Zn$_2$VN$_3$ (zinc vanadium nitride) (space group Cmc2$_1$) by r2SCAN => enthalpy of formation -0.6 eV/atom
Cu$_5$NiGa$_2$S$_8$ (copper nickel gallium sulfide) (space group I-4m2) by r2SCAN => enthalpy of formation -0.5 eV/atom
TaBO$_4$ (space group I4$_1$/amd) by r²SCANh => enthalpy of formation -3.0 eV/atom
V$_2$ReMn intermetallic (space group P4/mmm) by r2SCAN => enthalpy of formation -0.3 eV/atom